Calculated properties

At the PET-MAD-S 1.6+D3(BJ) (machine-learned potential) level, BSe (P-3m1) (remark: doubtful: it relaxed to a cell whose proportions differ from the given one's by over 8%) shows a cell volume per atom of 16 Å^3/atom. At the DFT (r2SCAN) level, a slab model of the (100) surface of CuRh2W (about 8 Å thick ({110} on the underlying tetragonal axes), with Co for the outermost Cu) shows a magnetic moment of 0.3 μB per atom. According to GW (G₀W₀@r2SCAN), a Se-on-O substitution (next to 2 Al and 1 Ti) in β-Al2O5Ti (#63) (1 in 30) has a calculated widest DOS gap near the Fermi level EF of 4.660 eV and a calculated ε(lowest unoccupied) − ε(highest occupied) of 4.660 eV. According to DFT (r2SCAN), a K-on-Rb substitution in CdF7RbZr (#63) (1 in 4) has an a of 6.796 Å, a b-axis lattice constant of 10.92 Å, a length of lattice vector c of 8.465 Å, a mean dopant-site bond length (CN = 10) of 2.978 Å and a per-atom volume change ΔV/V0 of -2.584 %. According to r2SCAN+D4, an As-on-S substitution (next to 2 Hg and 2 Zn) in Cd2Hg2S5Zn (#119) (20% As) (remark: doubtful) has a total magnetic moment per cell of 0.295 μB and a maximum local spin moment of 0.134 μB. According to DFT-PBEsol, AuCsSe3U (#63) has an average DOS within approximately ±0.4 eV of the Fermi level of 1.018 states/eV per atom, a spin polarization near the Fermi level of 99.11 % and a maximum local spin moment of 1.915 μB. According to hybrid DFT (HSE06), a neutral As-on-Ag antisite defect in Ag2As2CaLi2 (#166) (28-atom cell) has an average DOS within approximately ±0.4 eV of the Fermi level of 0.053 states/eV per atom. According to SG4, a (11-20) slab of Cu2Ga2MgSr (#164) (8.5 Å film) (remark: doubtful: it includes the strain energy of another functional's geometry) has a surface formation energy of 1.1 J/m^2. According to r2SCAN+rVV10, TlPbBr3 (Cmcm) has a reciprocal of the direction-averaged inverse hole effective mass of 0.780 m_0. At the MACE-MPA-0 (machine-learned potential) level, a neutral Ru vacancy (8-fold site) in Sc4Ru3Ga (R-3m) (32-atom cell, from the pure elements) shows an E_f of 1.4 eV. According to DFT-PBEsol, Cs2H6LiMn (#147) has a maximum local spin moment of 2.051 μB. According to DFT (LDA), InGaAl2N4 (P-42c) has a calculated widest DOS gap near the Fermi level EF of 2.077 eV and a calculated ε(lowest unoccupied) − ε(highest occupied) of 2.077 eV.